Relaxed structures from a DFT study of these cases:
- C on O's site with added H near the interface of amorphous SiO2 on amorphous InGaZnO4 (model 2)
- C on O's site near the interface of amorphous SiO2 on amorphous InGaZnO4 (model 2)

They can include metastable forms and reference structures, such as a clean host or a free molecule. Learned potentials proposed many of the starting structures, and made any amorphous part.

A periodic cell (CGa20HIn20O149Si35Zn20, charge +5), relaxed in r2SCAN:
246
Lattice="11 0 0 0 11 0 0 0 26.7144" pbc="T T T"
Zn 8.77 1.315 0.092
O 4.545 3.165 0.102
O 3.586 9.005 0.053
O 1.21 6.979 0.175
In 10.737 9.082 0.235
O 6.771 1.445 0.309
Zn 10.781 3.397 0.565
O 7.053 3.953 0.723
O 6.577 6.878 0.745
O 6.494 9.486 0.697
Ga 2.559 10.359 0.794
O 9.389 10.614 0.82
Zn 5.652 0.166 1.182
Zn 2.859 7.617 1.207
O 3.795 0.438 1.528
Zn 2.808 2.14 1.617
Zn 0.08 6.054 1.592
O 9.46 2.457 1.717
O 3.868 6.119 1.704
O 1.335 9.256 1.69
O 0.982 4.272 1.941
O 9.125 5.527 1.926
O 9.694 8.111 1.995
In 8.067 9.544 2.145
Zn 10.278 0.682 2.219
O 1.107 1.312 2.464
In 5.645 6.598 2.605
In 8.115 3.694 2.778
O 3.386 3.15 3.128
In 2.773 5.135 3.116
Ga 8.816 6.898 3.162
O 3.455 8.642 3.161
O 6.262 10.585 3.199
O 1.102 6.734 3.268
O 7.22 7.92 3.366
Ga 1.563 8.554 3.443
O 6.733 2.295 3.534
O 8.949 10.88 3.505
In 0.428 3.069 3.598
O 6.82 5.186 3.598
Ga 4.607 9.955 3.732
Zn 4.895 2.382 3.951
Zn 1.901 0.585 4.122
Ga 7.4 0.799 4.34
O 9.68 3.852 4.314
O 3.817 0.514 4.389
O 4.43 6.165 4.509
O 0.947 9.848 4.592
O 9.414 6.813 4.926
O 1.812 4.5 4.995
Zn 10.144 10.927 5.119
O 0.596 1.667 5.158
Ga 6.013 5.15 5.277
In 0.397 6.112 5.286
Zn 6.946 8.507 5.262
O 4.968 9.046 5.408
O 8.752 1.236 5.584
Ga 3.783 7.553 5.604
O 1.889 7.663 5.685
O 4.926 3.641 5.763
O 6.251 0.871 6.079
Ga 3.079 3.687 6.122
O 6.717 6.744 6.165
O 8.375 9.442 6.175
In 9.395 3.073 6.297
O 7.545 4.33 6.312
In 4.331 0.208 6.44
Ga 8.51 5.974 6.434
Ga 1.209 9.326 6.504
O 2.856 1.889 6.637
O 10.227 5.135 6.787
O 0.049 10.77 6.903
Ga 1.01 1.348 7.045
Zn 7.913 0.223 7.15
Zn 6.412 2.768 7.086
O 2.86 9.886 7.187
O 4.051 6.804 7.295
Ga 9.225 8.713 7.625
O 10.965 2.723 7.804
O 0.047 8.382 7.766
O 8.132 2.046 7.928
O 2.775 4.229 7.881
Zn 5.855 7.255 7.884
O 8.608 6.983 8.121
Zn 0.37 4.581 8.298
Ga 2.918 6.004 8.43
O 4.593 0.733 8.607
Zn 3.189 2.249 8.63
O 1.168 6.248 8.825
O 8.396 9.891 8.82
O 1.652 1.042 8.939
O 5.538 8.873 8.899
O 6.155 3.136 9.092
In 3.688 9.902 9.128
O 6.299 5.957 9.302
Ga 0.844 7.962 9.424
Ga 8.172 2.69 9.636
Ga 8.102 6.042 9.653
O 2.719 8.145 9.742
Ga 0.41 2.074 9.815
O 8.881 4.409 10.034
Ga 5.347 4.522 10.023
Zn 9.686 10.737 9.953
O 9.677 1.613 10.204
O 0.836 3.87 10.234
O 3.61 5.627 10.272
In 6.997 9.071 10.33
In 5.42 1.462 10.386
O 3.905 3.011 10.367
O 0.154 9.445 10.478
Ga 2.532 4.081 10.97
Ga 3.803 7.349 11.064
O 8.195 7.207 11.17
O 3.449 10.614 11.186
O 7.3 2.173 11.256
O 0.238 7.002 11.365
O 6.079 10.728 11.405
Zn 10.159 4.32 11.505
O 0.973 1.602 11.609
O 8.586 9.934 11.566
O 5.535 7.92 11.653
In 1.487 10.642 11.735
O 5.84 4.713 11.775
C 0.037 5.958 12.141
In 9.876 8.485 12.11
In 7.723 0.567 12.579
In 6.7 6.37 12.618
O 3.15 8.098 12.598
O 2.316 4.097 12.742
In 4.63 9.683 12.692
Zn 6.738 3.412 12.815
O 0.439 6.074 13.331
O 0.592 9.251 13.277
In 0.932 2.469 13.489
O 10.098 3.494 13.528
O 6.258 1.778 13.623
O 7.899 4.817 13.646
Zn 1.661 7.58 13.597
O 9.3 0.472 13.879
O 1.541 0.488 13.985
O 4.864 5.93 14.098
O 9.308 7.527 14.066
H 9.85 6.739 14.268
O 5.486 10.448 14.342
In 3.004 4.992 14.453
Si 9.023 4.101 14.626
O 6.804 7.393 14.668
Si 1.024 10.134 14.658
Si 5.537 0.977 14.857
O 4.037 1.559 15.073
O 1.934 3.245 15.153
O 2.248 6.741 15.32
Si 5.391 6.825 15.342
Si 8.229 7.952 15.287
O 8.202 9.529 15.256
Si 9.304 10.738 15.309
O 2.225 9.316 15.361
O 8.256 2.964 15.476
O 10.765 10.115 15.632
O 9.667 5.14 15.737
O 4.474 8.096 15.671
Si 3.147 2.539 15.977
Si 2.906 8.035 16.107
O 6.416 1.235 16.194
O 4.074 3.917 16.172
O 8.968 0.668 16.547
Si 7.876 1.838 16.596
O 5.596 5.946 16.668
O 8.554 7.247 16.661
Si 9.255 5.854 17.19
O 2.615 1.864 17.285
Si 4.851 4.701 17.407
O 2.745 7.994 17.669
O 8.203 4.989 18.025
O 8.022 2.377 18.094
O 5.915 3.745 18.076
O 10.458 6.281 18.158
O 0.489 0.813 18.393
O 3.72 5.108 18.449
Si 1.765 1.801 18.656
Si 7.419 3.738 18.694
O 1.253 3.256 19.127
Si 2.632 8.075 19.297
O 9.815 9.777 19.364
Si 10.726 0.103 19.645
O 2.815 1.199 19.723
Si 10.855 6.633 19.722
O 1.146 7.594 19.664
O 3.028 9.563 19.721
Si 3.813 5.503 20.045
O 3.66 7.101 20.053
O 7.402 3.748 20.289
O 9.759 1.166 20.407
O 0.126 5.219 20.474
O 9.727 7.467 20.539
Si 1.221 4.024 20.564
O 5.247 5.137 20.614
Si 2.529 10.843 20.565
Si 9.267 9.011 20.729
O 0.929 10.724 20.686
O 2.662 4.712 20.834
O 7.679 9.035 21.102
Si 6.438 4.424 21.417
O 0.961 2.91 21.716
Si 9.309 0.633 21.88
O 9.802 10.034 21.936
O 3.223 10.973 21.991
O 7.701 0.536 22.06
O 7.253 5.564 22.184
Si 7.186 10 22.339
O 5.825 3.296 22.398
O 5.586 9.9 22.373
O 9.983 1.619 22.964
Si 0.43 2.331 23.125
Si 4.381 10.713 23.059
O 8.803 7.366 23.43
O 9.45 4.904 23.451
Si 8.142 5.881 23.482
O 4.97 1.09 23.66
Si 5.284 2.665 23.762
O 7.781 9.672 23.835
O 1.32 1.253 23.989
O 0.475 3.552 24.187
O 3.869 3.347 24.258
O 3.748 9.83 24.267
O 0.695 6.095 24.441
Si 10.632 4.871 24.52
Si 8.821 8.599 24.47
O 7.315 5.649 24.827
O 2.983 7.316 24.9
O 6.361 2.937 24.955
O 10.269 9.05 24.981
Si 3.948 8.571 25.226
O 5.499 8.125 25.288
Si 1.87 6.32 25.511
Si 1.056 1.271 25.59
Si 3.31 3.493 25.753
O 8.119 8.081 25.899
O 2.575 4.91 25.959
O 10.619 1.821 26.097
O 10.088 4.832 26.085
O 2.227 2.32 26.276
O 1.324 10.821 26.263
Si 6.593 8.173 26.465
Si 6.179 2.907 26.565
In 8.124 5.58 26.668

A periodic cell (CGa20HIn20O149Si35Zn20, charge +5), relaxed in r2SCAN:
246
Lattice="11 0 0 0 11 0 0 0 26.7144" pbc="T T T"
O 3.555 9.023 0.039
Zn 8.787 1.368 0.114
O 4.552 3.192 0.089
O 1.16 6.986 0.128
In 10.737 9.104 0.241
O 6.792 1.479 0.34
Zn 10.786 3.465 0.545
O 7.072 3.982 0.703
O 6.501 9.516 0.699
O 6.523 6.899 0.75
Ga 2.561 10.382 0.813
O 9.409 10.662 0.826
Zn 5.661 0.193 1.178
Zn 2.787 7.63 1.169
O 3.808 0.462 1.523
Zn 2.853 2.178 1.598
Zn 0.076 6.111 1.608
O 9.509 2.511 1.75
O 3.852 6.195 1.715
O 1.376 9.234 1.707
O 0.997 4.327 1.921
O 9.128 5.581 1.886
O 9.682 8.149 1.974
Zn 10.321 0.715 2.216
In 8.083 9.609 2.152
O 1.151 1.346 2.453
In 5.621 6.702 2.633
In 8.147 3.771 2.769
O 3.43 3.197 3.101
In 2.787 5.17 3.105
Ga 8.788 6.937 3.143
O 3.531 8.709 3.21
O 6.309 10.674 3.196
O 1.134 6.79 3.255
O 7.225 8.006 3.372
Ga 1.647 8.601 3.5
O 8.993 10.933 3.517
O 6.781 2.387 3.553
In 0.438 3.106 3.56
O 6.876 5.295 3.588
Ga 4.672 10.03 3.76
Zn 4.94 2.469 3.96
Zn 1.974 0.678 4.129
Ga 7.465 0.888 4.343
O 9.746 3.981 4.299
O 3.887 0.603 4.402
O 4.478 6.237 4.527
O 1.012 9.947 4.593
O 9.441 6.893 4.889
O 1.87 4.574 4.992
Zn 10.236 0.045 5.108
O 0.658 1.75 5.156
In 0.43 6.168 5.242
Ga 6.071 5.225 5.276
Zn 7.023 8.593 5.282
O 5.041 9.132 5.441
O 8.836 1.353 5.558
Ga 3.84 7.635 5.61
O 1.942 7.766 5.629
O 4.978 3.727 5.774
O 6.348 0.962 6.088
Ga 3.131 3.799 6.143
O 6.763 6.82 6.158
O 8.447 9.532 6.209
In 9.501 3.182 6.285
O 7.623 4.406 6.304
In 4.413 0.311 6.443
Ga 8.573 6.066 6.402
Ga 1.294 9.434 6.501
O 2.907 1.994 6.657
O 10.309 5.259 6.789
O 0.123 10.867 6.919
Zn 8.055 0.317 7.144
Ga 1.055 1.464 7.09
Zn 6.552 2.831 7.089
O 2.938 9.986 7.201
O 4.061 6.912 7.328
Ga 9.345 8.805 7.633
O 0.034 2.86 7.77
O 0.175 8.465 7.783
O 2.788 4.361 7.899
Zn 5.89 7.356 7.862
O 8.287 2.099 7.954
O 8.696 7.078 8.058
Zn 0.484 4.634 8.307
Ga 2.964 6.116 8.516
O 4.693 0.826 8.572
Zn 3.268 2.344 8.617
O 5.642 8.967 8.906
O 8.58 9.979 8.868
O 1.736 1.155 8.975
O 1.201 6.281 9.005
O 6.359 3.216 9.096
In 3.788 9.996 9.131
O 6.394 6.002 9.191
Ga 0.939 8.056 9.444
Ga 8.199 6.094 9.554
Ga 8.347 2.772 9.655
O 2.831 8.203 9.731
Ga 5.505 4.604 10.005
Ga 0.62 2.03 10.11
O 9.036 4.511 10.065
Zn 9.856 10.783 10.063
In 5.586 1.54 10.311
O 9.823 1.691 10.292
O 4.093 3.125 10.256
In 7.149 9.15 10.288
O 3.684 5.722 10.376
O 1.054 3.814 10.492
O 0.278 9.429 10.595
O 8.264 7.335 10.97
Ga 2.765 4.136 11.061
Ga 3.865 7.457 11.142
O 3.597 10.808 11.149
O 7.423 2.281 11.288
O 6.259 10.813 11.35
O 0.327 7.025 11.528
Zn 10.219 4.394 11.633
O 8.741 10.033 11.643
O 6.051 4.884 11.728
O 5.583 7.984 11.718
O 0.995 1.341 11.834
In 1.712 10.385 11.934
C 0.425 5.887 12.098
In 9.852 8.413 12.195
O 3.057 8.516 12.494
In 7.858 0.679 12.572
In 6.986 6.491 12.608
In 4.816 9.828 12.615
Zn 6.62 3.47 12.839
O 3.318 3.71 12.778
O 1.52 5.735 12.785
H 3.294 2.756 12.931
O 10.005 3.516 13.514
O 0.497 8.935 13.541
O 6.246 1.758 13.585
In 0.281 1.879 13.715
O 8.805 7.341 13.655
Zn 1.912 7.544 13.652
O 7.754 4.772 13.798
O 9.444 0.584 14.017
O 4.462 6.024 14.023
O 1.475 0.197 14.126
O 5.466 10.451 14.402
In 2.771 4.87 14.491
Si 8.942 4.084 14.676
O 6.548 7.383 14.666
Si 5.474 1.002 14.83
O 3.939 1.548 14.921
O 1.723 3.022 14.884
Si 0.91 9.879 14.857
Si 8.098 7.861 15.034
O 8.191 9.471 14.986
Si 5.16 6.746 15.285
O 8.303 2.809 15.435
O 2.054 6.649 15.393
Si 9.219 10.657 15.374
O 2.092 9.197 15.671
Si 2.902 2.375 15.833
O 9.646 5.014 15.814
O 10.645 10.06 15.809
O 4.303 7.968 15.877
O 6.248 1.368 16.201
O 3.732 3.776 16.216
Si 2.744 7.857 16.3
O 8.543 7.24 16.43
O 5.421 5.701 16.483
O 8.671 0.489 16.601
Si 7.763 1.814 16.604
O 2.295 1.634 17.075
Si 9.139 5.878 17.134
Si 4.672 4.564 17.358
O 2.553 7.726 17.847
O 7.986 5.076 17.925
O 5.778 3.654 18.038
O 7.982 2.44 18.053
O 10.278 6.298 18.187
O 0.305 0.643 18.379
Si 1.599 1.62 18.543
O 3.638 5.074 18.453
Si 7.297 3.782 18.625
O 1.141 3.087 19.038
O 9.725 9.62 19.438
O 2.72 1.023 19.54
Si 2.473 7.922 19.459
Si 10.607 10.97 19.685
Si 10.692 6.524 19.767
O 0.976 7.495 19.84
O 2.917 9.411 19.822
Si 3.701 5.37 20.07
O 7.344 3.797 20.221
O 3.494 6.951 20.22
O 9.639 1.04 20.43
O 10.998 5.052 20.395
Si 1.097 3.858 20.482
Si 2.446 10.771 20.542
O 5.13 5.021 20.649
O 9.564 7.319 20.626
O 0.847 10.678 20.71
O 2.545 4.512 20.775
Si 9.156 8.882 20.808
O 7.57 8.952 21.167
Si 6.398 4.399 21.403
O 0.839 2.752 21.643
O 3.178 0.031 21.937
Si 9.224 0.534 21.919
O 9.712 9.93 21.99
O 7.617 0.467 22.097
O 7.186 5.568 22.16
O 5.876 3.235 22.395
O 5.486 9.865 22.39
Si 7.084 9.941 22.383
O 9.915 1.519 22.993
Si 4.295 10.722 23.044
Si 0.357 2.256 23.101
O 9.405 4.91 23.396
O 8.762 7.36 23.436
Si 8.089 5.875 23.454
O 4.912 1.08 23.662
Si 5.289 2.643 23.757
O 7.685 9.631 23.881
O 1.279 1.226 23.992
O 0.416 3.528 24.099
O 3.892 3.375 24.241
O 3.646 9.836 24.243
O 0.68 6.064 24.391
Si 10.593 4.855 24.459
Si 8.773 8.586 24.485
O 7.269 5.628 24.801
O 2.957 7.319 24.889
O 6.366 2.898 24.953
O 10.213 9.06 24.996
Si 3.905 8.59 25.212
O 5.466 8.172 25.287
Si 1.837 6.315 25.475
Si 1.05 1.285 25.598
Si 3.318 3.51 25.731
O 2.556 4.914 25.937
O 8.083 8.04 25.912
O 10.048 4.826 26.023
O 10.626 1.865 26.108
O 2.244 2.325 26.246
O 1.301 10.842 26.299
Si 6.553 8.195 26.474
Si 6.191 2.928 26.563
In 8.103 5.632 26.636

A periodic cell (CGa20HIn20O149Si35Zn20, charge +5), relaxed in r2SCAN:
246
Lattice="11 0 0 0 11 0 0 0 26.7144" pbc="T T T"
Zn 8.801 1.313 0.103
O 4.572 3.155 0.099
O 1.162 6.944 0.114
O 3.619 8.967 0.079
In 10.768 9.066 0.245
O 6.805 1.439 0.332
Zn 10.81 3.401 0.551
O 7.083 3.949 0.715
O 6.588 6.867 0.744
O 6.53 9.484 0.687
Ga 2.606 10.339 0.802
O 9.441 10.617 0.827
Zn 5.685 0.16 1.199
Zn 2.75 7.579 1.156
O 3.826 0.409 1.567
Zn 2.85 2.129 1.617
Zn 0.092 6.034 1.589
O 9.497 2.468 1.728
O 3.862 6.2 1.717
O 1.448 9.165 1.714
O 1.022 4.267 1.921
O 9.148 5.542 1.895
O 9.729 8.124 1.998
In 8.101 9.562 2.135
Zn 10.312 0.695 2.233
O 1.15 1.302 2.468
In 5.664 6.632 2.601
In 8.157 3.721 2.77
O 3.434 3.172 3.103
In 2.809 5.147 3.11
Ga 8.819 6.902 3.141
O 1.122 6.721 3.249
O 6.285 10.628 3.194
O 7.247 7.96 3.353
O 6.765 2.346 3.543
Ga 1.566 8.541 3.524
O 3.474 8.635 3.51
O 8.958 10.907 3.494
In 0.483 3.073 3.587
O 6.891 5.244 3.583
Ga 4.664 10.018 3.818
Zn 4.925 2.413 3.972
Zn 1.93 0.588 4.145
Ga 7.441 0.849 4.334
O 9.758 3.919 4.297
O 3.851 0.576 4.432
O 4.483 6.19 4.487
O 0.914 9.893 4.59
O 9.445 6.836 4.895
O 1.871 4.532 4.999
Zn 10.132 10.884 5.139
O 0.669 1.716 5.171
Ga 6.061 5.21 5.262
In 0.413 6.107 5.259
Zn 7.033 8.565 5.255
Ga 3.789 7.667 5.461
O 5.09 9.134 5.491
O 8.814 1.288 5.558
O 1.854 7.715 5.639
O 4.984 3.701 5.774
O 6.307 0.928 6.08
Ga 3.146 3.767 6.143
O 6.756 6.799 6.133
O 8.493 9.502 6.131
In 9.463 3.121 6.274
O 7.604 4.381 6.289
Ga 8.554 6.025 6.394
In 4.392 0.264 6.485
Ga 1.23 9.36 6.529
O 2.923 1.976 6.673
O 10.282 5.168 6.813
O 0.08 10.813 6.92
Ga 1.062 1.386 7.043
Zn 7.97 0.285 7.138
Zn 6.457 2.839 7.081
O 4.006 6.917 7.204
O 2.884 9.948 7.18
Ga 9.297 8.8 7.626
O 0.017 2.77 7.794
Zn 5.794 7.386 7.774
O 0.101 8.43 7.823
O 8.181 2.114 7.896
O 2.803 4.361 7.891
O 8.654 7.058 8.032
Zn 0.682 4.551 8.162
Ga 2.968 6.182 8.474
O 4.633 0.775 8.639
Zn 3.248 2.304 8.643
O 8.449 9.999 8.786
O 1.714 1.091 8.918
O 1.198 6.26 8.884
O 5.548 8.934 8.9
O 6.195 3.15 9.121
O 6.224 5.955 9.099
In 3.676 9.95 9.14
H 9.586 4.497 9.161
Ga 7.974 6.206 9.51
Ga 0.835 7.967 9.502
Ga 8.102 2.624 9.633
O 2.77 8.131 9.725
Ga 0.477 2.043 9.869
O 8.902 4.506 9.855
Ga 5.38 4.575 10.032
Zn 9.74 10.798 10.002
O 9.694 1.715 10.198
O 0.872 3.846 10.28
In 7.02 9.182 10.303
O 3.953 3.1 10.375
O 3.63 5.678 10.356
In 5.37 1.481 10.479
O 0.205 9.492 10.526
O 8.154 7.348 10.936
Ga 2.56 4.131 11.029
Ga 3.839 7.403 11.141
O 3.515 10.717 11.181
O 7.304 2.222 11.285
O 0.092 7.054 11.298
O 6.111 10.77 11.445
O 8.616 10.054 11.526
O 0.941 1.452 11.624
Zn 10.265 4.226 11.621
O 6.115 4.889 11.683
O 5.544 7.959 11.734
In 1.575 10.513 11.852
C 0.042 5.982 12.054
In 9.823 8.556 12.167
O 3.021 8.329 12.526
In 7.713 0.63 12.635
In 7.01 6.502 12.627
In 4.678 9.725 12.723
O 2.363 3.917 12.792
Zn 6.662 3.512 12.87
O 0.639 6.029 13.156
O 0.498 9.179 13.408
In 0.951 2.35 13.489
O 10.127 3.423 13.473
O 6.131 1.851 13.569
O 8.834 7.447 13.616
Zn 1.677 7.597 13.642
O 7.934 4.766 13.692
O 1.532 0.386 14.007
O 9.242 0.447 13.953
O 4.613 5.853 14.102
O 5.486 10.521 14.374
In 2.787 4.95 14.537
Si 9.072 4.024 14.622
O 6.63 7.311 14.676
Si 5.448 1.065 14.84
Si 0.937 10.095 14.759
O 3.921 1.585 15.022
Si 8.166 7.834 15.061
O 1.779 3.179 15.225
O 8.17 9.415 15.211
Si 5.213 6.758 15.299
O 8.302 2.828 15.388
O 2.089 6.745 15.376
Si 9.187 10.666 15.366
O 2.113 9.316 15.524
O 4.336 8.072 15.611
O 10.687 10.179 15.732
O 9.78 4.92 15.788
Si 3.038 2.495 16.008
O 6.28 1.397 16.184
O 3.921 3.877 16.25
Si 2.813 8.003 16.173
O 8.668 7.132 16.389
O 8.721 0.53 16.611
Si 7.801 1.836 16.581
O 5.411 5.934 16.665
Si 9.284 5.798 17.101
O 2.559 1.734 17.29
Si 4.738 4.683 17.442
O 2.765 7.893 17.74
O 8.132 5.053 17.942
O 8.003 2.446 18.042
O 5.858 3.771 18.082
O 10.421 6.251 18.142
O 0.438 0.745 18.429
O 3.64 5.065 18.529
Si 7.383 3.801 18.642
Si 1.725 1.721 18.673
O 1.24 3.191 19.126
Si 2.593 8.005 19.358
O 9.783 9.707 19.399
Si 10.686 0.036 19.683
O 2.777 1.132 19.744
Si 10.804 6.571 19.71
O 1.092 7.541 19.686
O 2.984 9.498 19.77
Si 3.752 5.444 20.121
O 7.401 3.803 20.242
O 3.59 7.04 20.165
O 9.713 1.095 20.443
O 0.08 5.147 20.449
O 9.677 7.389 20.548
Si 1.174 3.954 20.565
Si 2.492 10.786 20.6
O 5.19 5.084 20.681
O 0.891 10.674 20.73
Si 9.228 8.933 20.753
O 2.604 4.635 20.9
O 7.641 8.966 21.132
Si 6.446 4.413 21.41
O 0.893 2.826 21.704
Si 9.277 0.557 21.914
O 9.763 9.954 21.968
O 3.197 10.934 22.022
O 7.669 0.471 22.095
O 7.251 5.569 22.171
O 5.903 3.254 22.402
O 5.555 9.842 22.406
Si 7.155 9.934 22.365
O 9.961 1.529 23.007
Si 0.404 2.258 23.129
Si 4.366 10.687 23.079
O 9.446 4.861 23.426
O 8.846 7.329 23.444
Si 8.15 5.856 23.465
O 4.975 1.068 23.652
Si 5.324 2.635 23.755
O 7.757 9.607 23.861
O 1.319 1.201 24
O 0.463 3.494 24.175
O 3.914 3.338 24.251
O 3.743 9.828 24.313
O 0.718 6.037 24.382
Si 10.635 4.828 24.485
Si 8.839 8.567 24.477
O 7.317 5.623 24.807
O 2.99 7.301 24.907
O 6.394 2.893 24.96
O 10.277 9.046 24.993
Si 3.964 8.55 25.243
O 5.516 8.108 25.29
Si 1.87 6.283 25.469
Si 1.081 1.242 25.603
Si 3.341 3.472 25.74
O 2.586 4.884 25.943
O 8.144 8.035 25.91
O 10.653 1.804 26.119
O 10.098 4.81 26.055
O 2.269 2.285 26.265
O 1.341 10.795 26.302
Si 6.613 8.161 26.465
Si 6.21 2.894 26.567
In 8.14 5.578 26.64

A periodic cell (CGa20HIn20O149Si35Zn20, charge +5), relaxed in r2SCAN:
246
Lattice="11 0 0 0 11 0 0 0 26.7144" pbc="T T T"
Zn 8.753 1.359 0.098
O 4.527 3.204 0.095
O 1.171 7.02 0.132
In 10.722 9.118 0.249
O 6.762 1.491 0.346
Zn 10.742 3.465 0.511
O 7.046 3.994 0.677
O 6.486 6.926 0.7
O 6.446 9.54 0.685
Ga 2.523 10.409 0.818
O 9.357 10.657 0.814
Zn 5.621 0.22 1.204
Zn 2.8 7.697 1.166
O 3.766 0.481 1.545
Zn 2.782 2.193 1.62
Zn 0.051 6.112 1.563
O 3.795 6.205 1.69
O 1.338 9.255 1.706
O 9.48 2.522 1.751
O 0.948 4.327 1.894
O 9.082 5.589 1.881
O 9.653 8.174 1.966
In 8.017 9.604 2.132
Zn 10.246 0.691 2.228
O 1.077 1.332 2.391
In 5.58 6.681 2.584
In 8.04 3.752 2.728
O 3.376 3.22 3.101
In 2.727 5.189 3.111
Ga 8.78 6.957 3.121
O 1.056 6.77 3.245
O 3.434 8.706 3.192
O 6.223 10.653 3.205
O 7.185 7.978 3.337
O 6.704 2.349 3.546
In 0.264 3.113 3.463
O 6.742 5.23 3.539
Ga 1.547 8.583 3.506
O 8.888 10.941 3.5
Ga 4.571 10.033 3.748
Zn 4.862 2.439 3.947
Zn 1.836 0.619 4.059
O 9.575 3.928 4.277
O 3.757 0.587 4.399
Ga 7.362 0.864 4.376
O 4.38 6.218 4.478
O 0.857 9.916 4.591
O 9.398 6.882 4.869
O 0.529 1.767 5.014
O 1.789 4.571 5.01
Ga 5.952 5.197 5.227
Zn 6.937 8.602 5.25
Zn 10 10.803 5.161
In 0.376 6.171 5.267
O 4.96 9.123 5.404
O 8.737 1.27 5.627
Ga 3.761 7.63 5.57
O 1.85 7.77 5.592
O 4.885 3.67 5.754
O 6.227 0.938 6.109
Ga 3.046 3.729 6.108
O 6.68 6.807 6.056
O 8.427 9.524 6.132
In 9.268 3.168 6.251
O 7.463 4.405 6.295
Ga 8.458 6.065 6.346
In 4.284 0.29 6.447
Ga 1.175 9.379 6.551
O 2.744 1.926 6.651
O 10.152 5.179 6.722
Ga 0.931 1.473 6.802
O 0.069 10.884 6.911
Zn 7.871 0.333 7.22
Zn 6.353 2.876 7.178
O 4.022 6.875 7.238
O 2.84 9.916 7.173
Ga 9.201 8.813 7.648
O 10.976 2.831 7.702
Zn 5.84 7.208 7.822
O 0.013 8.514 7.847
O 2.843 4.2 7.892
O 8.101 2.177 7.99
O 8.544 7.081 7.995
Zn 0.407 4.739 8.161
Ga 3.015 5.979 8.439
O 1.26 6.359 8.511
O 4.451 0.795 8.56
Zn 3.099 2.345 8.689
O 5.639 8.92 8.697
O 8.378 10.032 8.811
In 3.781 9.76 9.036
O 6.274 5.834 9.133
O 6.067 3.132 9.237
O 1.539 1.242 9.269
Ga 0.125 2.372 9.539
Ga 8.035 6.066 9.479
Ga 0.755 7.893 9.51
Ga 8.08 2.762 9.745
O 8.899 4.487 9.842
O 2.61 8.222 9.859
Ga 5.28 4.587 10.146
O 3.788 5.762 10.132
Zn 9.596 10.781 10.119
O 0.774 3.996 10.224
O 9.649 1.691 10.294
In 6.949 9.116 10.259
In 5.249 1.45 10.386
O 3.829 3.076 10.593
O 0.138 9.652 10.589
O 10.893 6.949 10.888
O 8.004 7.294 10.901
O 3.532 10.711 10.972
In 1.548 0.096 11.082
Zn 10.329 5.053 11.122
Ga 3.603 7.272 11.158
O 5.965 10.711 11.273
O 7.241 2.126 11.363
Ga 2.232 3.64 11.399
O 5.345 8.046 11.617
O 8.516 9.908 11.654
O 6.056 4.835 11.883
O 1.432 2.026 12.005
In 9.769 8.277 12.019
O 2.491 5.083 12.526
In 7.369 0.376 12.633
In 6.679 6.7 12.552
O 2.99 7.925 12.748
In 4.279 9.69 12.676
Zn 6.803 3.386 12.802
C 10 5.018 13.095
Zn 1.43 6.776 13.326
O 2.079 10.637 13.372
O 0.305 8.495 13.486
O 8.418 7.366 13.607
O 9.02 4.353 13.795
O 10.858 5.561 13.799
O 6.254 1.921 13.871
O 8.966 0.467 14.044
In 1.289 1.615 13.996
H 9.474 1.352 14.063
O 5.662 10.486 14.064
In 3.598 5.022 14.254
O 5.441 6.134 14.306
Si 1.167 9.597 14.279
O 10.52 2.418 14.539
O 2.719 3.007 14.544
Si 5.702 0.847 14.981
O 0.212 10.767 14.986
Si 9.601 3.548 15.207
O 2.355 6.388 15.204
Si 8.421 7.723 15.215
O 9.193 9.133 15.378
Si 9.622 10.653 15.359
O 1.954 8.975 15.507
O 4.249 1.204 15.597
O 6.873 7.968 15.591
O 8.263 2.822 15.744
Si 5.57 7.057 15.687
O 4.327 8.061 15.761
Si 3.419 2.534 15.94
O 4.347 3.887 16.138
Si 2.772 7.708 16.08
O 6.706 0.791 16.245
O 8.996 6.61 16.203
O 10.285 4.425 16.361
O 9.243 0.489 16.651
Si 8.029 1.564 16.774
O 5.587 6.033 16.929
O 2.287 2.233 17.005
Si 9.568 5.56 17.314
Si 4.985 4.649 17.484
O 2.56 7.592 17.649
O 6.092 3.673 18.054
O 8.418 4.811 18.159
O 0.442 0.874 18.294
O 8.068 2.125 18.266
O 10.544 6.325 18.317
Si 1.72 1.872 18.496
O 3.763 4.835 18.487
Si 7.553 3.584 18.765
O 1.256 3.245 19.192
Si 2.659 7.945 19.235
O 2.895 1.115 19.319
O 9.863 9.787 19.36
O 3.091 9.474 19.48
Si 10.776 0.127 19.588
Si 10.928 6.632 19.88
O 3.756 7.002 19.939
O 1.233 7.573 19.874
Si 3.866 5.403 20.029
Si 2.644 10.81 20.281
O 9.854 1.191 20.401
O 7.459 3.623 20.358
O 1.053 10.735 20.517
Si 1.268 4.003 20.629
O 5.319 5.064 20.561
O 0.168 5.196 20.608
O 9.801 7.496 20.654
Si 9.344 9.043 20.753
O 2.713 4.688 20.881
O 7.755 9.069 21.104
Si 6.478 4.371 21.42
O 3.37 10.998 21.696
O 1.048 2.868 21.761
Si 9.368 0.665 21.863
O 9.898 10.084 21.928
O 7.757 0.563 22.018
O 7.266 5.552 22.153
O 5.64 9.912 22.343
Si 7.233 10.035 22.322
O 5.809 3.291 22.41
Si 4.371 10.713 22.918
O 9.998 1.657 22.963
Si 0.452 2.34 23.155
O 9.445 4.923 23.422
O 8.77 7.38 23.438
Si 8.129 5.887 23.462
O 4.89 1.085 23.593
Si 5.237 2.647 23.752
O 7.825 9.725 23.82
O 1.319 1.258 24.026
O 3.658 9.809 24.074
O 0.471 3.578 24.196
O 3.835 3.347 24.258
O 0.688 6.12 24.399
Si 10.621 4.904 24.495
Si 8.806 8.613 24.475
O 7.284 5.638 24.793
O 6.322 2.888 24.944
O 2.97 7.337 24.869
O 10.255 9.032 25.002
Si 3.89 8.638 25.144
O 5.458 8.239 25.238
Si 1.85 6.354 25.482
Si 1.026 1.304 25.62
Si 3.284 3.524 25.751
O 2.552 4.943 25.941
O 8.059 8.108 25.886
O 10.579 1.868 26.086
O 10.055 4.892 26.052
O 2.199 2.356 26.291
O 1.264 10.859 26.305
Si 6.526 8.236 26.439
Si 6.157 2.932 26.553
In 8.08 5.66 26.638
O 3.516 9.091 26.679
